First-principles data

Calculations on CaCuTeF (P4/nmm) (+0.75% biaxial strain in the (001) plane) with PBEsol+SOC (remark: without LO-TO splitting) yield an ω_max(Γ) of 279 cm^-1.

With SG4, we obtain for orthorhombic ordered Cd0.25Hg0.75Te (Amm2, #38) (remark: without LO-TO splitting) an ω_max(Γ) of 146 cm^-1.